1. wurtzite ZnO (space group P63mc), Li on Zn's site, charge -1, no free-carrier scattering, 1e20 defects/cm³: HSE06 (partly with r²SCAN force constants) + T-matrix and Boltzmann transport (remark: the same calculation in r2SCAN missed its lab check on dopants that give free carriers; the longest shear waves are probably too slow) mean phonon-defect scattering rate from the mass change alone (0.5 THz) 0.0084 ns⁻¹, mean phonon-defect scattering rate from the mass change alone (1 THz) 0.12 ns⁻¹
2. 3C-SiC, Nb substitutional on C (Nb<sub>C</sub>), charge +1, Nb relaxed off the site, no free-carrier scattering, 1e20 defects/cm³: r²SCAN + T-matrix and Boltzmann transport (remark: this method missed its lab check on dopants that give free carriers) mean phonon-defect scattering rate from the mass change alone (2 THz) 0.66 ns⁻¹, mean phonon-defect scattering rate from the mass change alone (3 THz) 4.8 ns⁻¹, mean phonon-defect scattering rate from the mass change alone (4 THz) 28 ns⁻¹, mean phonon-defect scattering rate from the mass change alone (6 THz) 350 ns⁻¹, mean phonon-defect scattering rate from the mass change alone (8 THz) 98 ns⁻¹, mean phonon-defect scattering rate from the mass change alone (12 THz) 68 ns⁻¹
3. GaAs, Sb substitutional on Ga (Sb<sub>Ga</sub>), charge +1, 1 unpaired electron, no free-carrier scattering, 1e20 defects/cm³: HSE06 (partly with r²SCAN force constants) + T-matrix and Boltzmann transport (remark: the same calculation in r2SCAN missed its lab check on dopants that give free carriers; leaves out scattering by the defect's spin or reorientation; from a small supercell, whose images affect the defect strongly) mean phonon-defect scattering rate from the mass change alone (0.5 THz) 0.0061 ns⁻¹, mean phonon-defect scattering rate from the mass change alone (1 THz) 0.13 ns⁻¹, mean phonon-defect scattering rate from the mass change alone (1.5 THz) 1.4 ns⁻¹, mean phonon-defect scattering rate from the mass change alone (2 THz) 15 ns⁻¹, mean phonon-defect scattering rate from the mass change alone (3 THz) 11 ns⁻¹, mean phonon-defect scattering rate from the mass change alone (4 THz) 2.3 ns⁻¹
4. C (space group Fd-3m), Zr on C's site, neutral, 1e20 defects/cm³: PBEsol (partly with r²SCAN force constants) + T-matrix and Boltzmann transport (remark: the same calculation in r2SCAN missed its lab check; from a small supercell, whose images affect the defect strongly) mean phonon-defect scattering rate from the mass change alone (4 THz) 3.1 ns⁻¹, mean phonon-defect scattering rate from the mass change alone (6 THz) 36 ns⁻¹, mean phonon-defect scattering rate from the mass change alone (8 THz) 540 ns⁻¹, mean phonon-defect scattering rate from the mass change alone (12 THz) 130 ns⁻¹, mean phonon-defect scattering rate from the mass change alone (16 THz) 64 ns⁻¹, mean phonon-defect scattering rate from the mass change alone (24 THz) 79 ns⁻¹
5. alpha-Al2O3 (space group R-3c), V on Al's site, charge -1, 3 unpaired electrons, no free-carrier scattering, 1e20 defects/cm³: r²SCAN + T-matrix and Boltzmann transport (remark: this method missed its lab check on dopants that give free carriers; leaves out scattering by the defect's spin or reorientation) mean phonon-defect scattering rate from the mass change alone (2 THz) 0.060 ns⁻¹, mean phonon-defect scattering rate from the mass change alone (3 THz) 0.37 ns⁻¹, mean phonon-defect scattering rate from the mass change alone (4 THz) 1.5 ns⁻¹, mean phonon-defect scattering rate from the mass change alone (6 THz) 22 ns⁻¹, mean phonon-defect scattering rate from the mass change alone (8 THz) 60 ns⁻¹, mean phonon-defect scattering rate from the mass change alone (12 THz) 30 ns⁻¹
6. Ge, substitutional Pt (Pt<sub>Ge</sub>), neutral, 1e20 defects/cm³: HSE06 (partly with r²SCAN force constants) + T-matrix and Boltzmann transport (remark: the same calculation in r2SCAN missed its lab check; rough, as its electronic state depends on the k-points; rough, as an atom is too loosely held to be harmonic; the force constants are rough) mean phonon-defect scattering rate from the mass change alone (0.5 THz) 0.032 ns⁻¹, mean phonon-defect scattering rate from the mass change alone (1 THz) 0.74 ns⁻¹, mean phonon-defect scattering rate from the mass change alone (1.5 THz) 10 ns⁻¹, mean phonon-defect scattering rate from the mass change alone (2 THz) 68 ns⁻¹, mean phonon-defect scattering rate from the mass change alone (3 THz) 23 ns⁻¹, mean phonon-defect scattering rate from the mass change alone (4 THz) 10 ns⁻¹
7. GaInZnO<sub>4</sub> (space group R3m), Ta substitutional on Zn (Ta<sub>Zn</sub>), ordered model, charge +3, no free-carrier scattering, 1e20 defects/cm³: r²SCAN + T-matrix and Boltzmann transport (remark: this method missed its lab check on dopants that give free carriers; the real, disordered material conducts heat much less well) mean phonon-defect scattering rate from the mass change alone (0.5 THz) 0.017 ns⁻¹, mean phonon-defect scattering rate from the mass change alone (1 THz) 0.36 ns⁻¹, mean phonon-defect scattering rate from the mass change alone (1.5 THz) 3.1 ns⁻¹, mean phonon-defect scattering rate from the mass change alone (2 THz) 38 ns⁻¹, mean phonon-defect scattering rate from the mass change alone (3 THz) 44 ns⁻¹, mean phonon-defect scattering rate from the mass change alone (4 THz) 43 ns⁻¹
8. MgO, As substitutional on O (As<sub>O</sub>), charge -1, no free-carrier scattering, 1e20 defects/cm³: HSE06 (partly with r²SCAN force constants) + T-matrix and Boltzmann transport (remark: the same calculation in r2SCAN missed its lab check on dopants that give free carriers) mean phonon-defect scattering rate from the mass change alone (2 THz) 0.63 ns⁻¹, mean phonon-defect scattering rate from the mass change alone (3 THz) 4.4 ns⁻¹, mean phonon-defect scattering rate from the mass change alone (4 THz) 24 ns⁻¹, mean phonon-defect scattering rate from the mass change alone (6 THz) 180 ns⁻¹, mean phonon-defect scattering rate from the mass change alone (8 THz) 32 ns⁻¹, mean phonon-defect scattering rate from the mass change alone (12 THz) 19 ns⁻¹